DFT-r2SCAN predicts that Mg3Pd2Au4Zn3 intermetallic (No. 44) (remark: doubtful: the cell and its end members may not have kept one structure) has a mixing enthalpy with respect to I4/mmm MgPd2Zn and I4/mmm MgAu2Zn of 2.942 meV/atom.